Within r2SCAN+rVV10, an MFM capacitor at V = 0 (film: Pca21 ZrO₂ (111), both electrodes: Ru (0001)) (6 cation planes thick, hcp Ru strained to fit the film, abrupt single-domain model, polarization counted from cubic fluorite, with 1 O removed for each outermost cation at its top interface, polarized toward the top interface) (remark: not checked against measurements) is found to have a P⊥(mid-film)/P⊥(bulk) of 84 %.

Within r2SCAN+rVV10, a shorted SrRuO₃(001)/PbTiO₃(001)/SrRuO₃(001) MFM stack (tetragonal P4mm ferroelectric, RuO₂ electrode termination) (N = 17 cation planes, PbO-ended film, epitaxially strained cubic perovskite SrRuO₃ electrodes, abrupt interfaces, one polar domain, 100% La on the outermost cation sites at the top interface, P down (away from the top interface)) (remark: not checked against measurements; carriers spilled into the film in r2SCAN+rVV10, so barriers and fields reflect a pinned band edge, not the interface) is found to have a P⊥(mid-film)/P⊥(bulk) of 87 %.

a parallel-plate capacitor of wurtzite-type Al₀.₆₇Sc₀.₃₃N(0001) with both Pt(111) plates grounded (8 cation planes, ordered alloy with zigzag chains of the minority cation, fcc Pt strained to the film, abrupt single-domain model, first metal plane of the top electrode replaced by Mo, polarization pointing away from the top interface) was studied in r2SCAN+rVV10 (remark: not checked against measurements; an electrode reconstructed), where its P⊥(mid-film)/P⊥(bulk) equals 107 %.

the short-circuited IrO₂(100)/Pca2_1-Hf₀.₅Zr₀.₅O₂(001)/IrO₂(100) heterostructure with each electrode terminated by its O plane (8 cation planes thick, ordered alloy, rutile IrO2 strained to fit the film, abrupt single-domain model, polarization counted from cubic fluorite, with 1/2 O added for each outermost cation at its top interface, polarized toward the top interface) was studied in r2SCAN+rVV10 (remark: not checked against measurements; an electrode reconstructed), where its P⊥(mid-film)/P⊥(bulk) equals 111 %.

a short-circuited RuAl(110)/Hf₀.₅Zr₀.₅O₂(001)/RuAl(110) capacitor with a ferroelectric Pca2_1 film (8 cation planes, ordered alloy, strained CsCl-type RuAl (film lattice), abrupt monodomain, P vs cubic fluorite, +1/2 O per outermost cation at the top interface, P toward the top interface) was studied in r2SCAN+rVV10 (remark: not checked against measurements), where its P⊥(mid-film)/P⊥(bulk) equals 100 %.

a parallel-plate capacitor of wurtzite-type Al₀.₆₇Sc₀.₃₃N(0001) with both Mo(110) plates grounded (8 cation planes thick, ordered alloy with zigzag chains of the rarer cation, bcc Mo strained to fit the film, abrupt single-domain model, with 1/3 N added for each outermost cation at its top interface, polarized away from the top interface) was studied in r2SCAN+rVV10 (remark: not checked against measurements; an electrode reconstructed), where its P⊥(mid-film)/P⊥(bulk) equals 102 %.